{"formula": "Hf₃ZrO₈", "sg": "P4̄m2", "case": "+2.4% biaxial strain in the (001) plane, other dimensions held", "xc": "DFT (PBE)", "CBM effective mass [m0]": 0.98}
{"formula": "Ge2As2Te5", "sg": "P-3m1", "case": "+1.6% biaxial strain in the (0001) plane, other dimensions held", "xc": "rSCAN", "remark": "doubtful: the gap is so narrow that the bands may be inverted", "CBM effective mass [m0]": 0.07}
{"formula": "InAlO3", "sg": "R3c", "xc": "DFT (PBEsol)", "CBM effective mass [m0]": 0.28}
{"formula": "Bi₂As₄SeTe₈", "sg": "Cm", "xc": "r²SCAN+rVV10", "CBM effective mass [m0]": 0.09}
{"formula": "CSiO₄", "sg": "I4₁md", "case": "-1.2% uniaxial strain along [110]", "xc": "mBJ", "CBM effective mass [m0]": 0.49}
{"formula": "Al₃PAs₂", "sg": "Imm2", "case": "-1.5% uniaxial strain along [010]", "xc": "r2SCAN meta-GGA", "CBM effective mass [m0]": 0.32}
{"formula": "Hf₃S₅Se", "case": "two-dimensional crystal", "xc": "RPBE", "CBM effective mass [m0]": 0.45}
{"formula": "LaTiNO2", "sg": "Pmma", "case": "on the lattice of LaZrNO2", "xc": "DFT (PBEsol)", "CBM effective mass [m0]": 0.45}
{"formula": "wurtzite zinc monoselenide", "case": "at 2 GPa", "xc": "DFT (PBEsol)", "CBM effective mass [m0]": 0.10, "experiment": "ZnSe (zincblende, F-43m) at ambient pressure: electron mass 0.14 m_e (300 K)"}
{"formula": "Ba2TiSnO6", "sg": "Pmm2", "case": "+1% biaxial strain in the (010) plane", "xc": "DFT (PBE)", "CBM effective mass [m0]": 0.37}
{"formula": "SiGe3O8", "sg": "Immm", "case": "at 1.5 GPa", "xc": "DFT (PBEsol)", "CBM effective mass [m0]": 0.29}
{"formula": "Cs2PdBr4", "sg": "P4/mmm", "xc": "r2SCAN meta-GGA", "remark": "doubtful", "CBM effective mass [m0]": 1.17}
{"formula": "NaLiB2Br8", "sg": "Amm2", "xc": "DFT (PBE)", "CBM effective mass [m0]": 1.41}
{"formula": "InSbOF₅", "sg": "C2/m", "case": "+6.75% shear strain between [001] and [010]", "xc": "PW91", "CBM effective mass [m0]": 0.38}
{"formula": "HfZrGe₂O₈", "sg": "Amm2", "case": "on the lattice of HfZrTi2O8", "xc": "DFT (PBEsol)", "CBM effective mass [m0]": 0.23}
{"formula": "Zr₃Se₂S₄", "sg": "P1̄", "case": "+1% biaxial strain in the (001) plane, other dimensions held", "xc": "r²SCAN+D3(BJ)", "remark": "doubtful", "CBM effective mass [m0]": 0.66}
{"formula": "MgPbO₂", "sg": "P4mm", "xc": "DFT-LDA", "CBM effective mass [m0]": 0.55}
{"formula": "Hf₄CoIr₃Sb₄", "sg": "P4̄3m", "case": "+3% uniaxial strain along [111], other dimensions held", "xc": "DFT (PBEsol)", "CBM effective mass [m0]": 1.90}
{"formula": "Ga₂AlN₃", "sg": "Cm", "case": "+3% uniaxial strain along [100]", "xc": "DFT (PBE)", "CBM effective mass [m0]": 0.19}
{"formula": "YSc2In2N5", "sg": "R3m", "case": "+3% biaxial strain in the (0001) plane", "xc": "mBJ", "CBM effective mass [m0]": 0.76}
{"formula": "CdSnO₃ (cadmium metastannate)", "sg": "C2/m", "case": "-3% biaxial strain in the (001) plane, other dimensions held", "xc": "LAK", "CBM effective mass [m0]": 0.24}
{"formula": "Cu₄ClI₃", "sg": "Cm", "xc": "GFN1-xTB (tight binding)", "CBM effective mass [m0]": 0.23}
{"formula": "LuGaO₃", "sg": "P6₃/mmc", "xc": "DFT (PBE)", "CBM effective mass [m0]": 0.31}
{"formula": "NaH2P3O9", "sg": "P-1", "xc": "r2SCAN meta-GGA", "CBM effective mass [m0]": 0.57}
{"formula": "W₂Se₃S", "case": "two-dimensional crystal", "xc": "DFT (PBE)", "CBM effective mass [m0]": 0.36}
{"formula": "RbBiO2", "sg": "R-3m", "xc": "DFT (PBE)", "CBM effective mass [m0]": 0.34}
{"formula": "LiTaTeO₆", "sg": "Imma", "xc": "r2SCAN meta-GGA", "CBM effective mass [m0]": 0.64}
{"formula": "CuAlCl2Br2", "sg": "Cm", "case": "+2% uniaxial strain along [010], other dimensions held", "xc": "DFT-LDA", "CBM effective mass [m0]": 0.37}
{"formula": "Ba₄CdO₅", "sg": "I4/mmm", "xc": "WC", "CBM effective mass [m0]": 0.51}
{"formula": "GeSi₅N₈", "sg": "Pm", "case": "-3.6% biaxial strain in the (001) plane, other dimensions held", "xc": "GFN1-xTB (tight binding)", "CBM effective mass [m0]": 0.77}
{"formula": "LaNbO₄ (lanthanum orthoniobate)", "sg": "P4̄m2", "case": "on the lattice of LuNbO4", "xc": "revTPSS", "CBM effective mass [m0]": 0.72}
{"formula": "LaScO3", "sg": "P3m1", "xc": "DFT (PBE)", "CBM effective mass [m0]": 1.07}